gaseous RuI3 / ωB97M(2)//PBE0-D3(BJ) / energy of the sextet relative to the quartet: 31.2 kJ/mol / energy of the doublet relative to the quartet: 28.8 kJ/mol